Simulation summary

- intermetallic WFe₄NiAl₄ [Pmmn]: DFT-r2SCAN enthalpy of formation -0.25 eV per atom
- titanium tantalum molybdenum oxide (TiTaMoO₆) [P3̄1m]: r²SCAN+U maximum local moment m_max 1.60 μ_B, magnetization 0.00 T